{"compound": "CaZn2GaAl", "space_group": "I-4m2", "method": "PBEsol", "heat of formation [eV per atom]": -0.33}
{"compound": "Nb2VAlN2", "space_group": "Imm2", "method": "HSE06", "remark": "doubtful: it includes the strain energy of another functional's geometry", "heat of formation [eV per atom]": -0.70}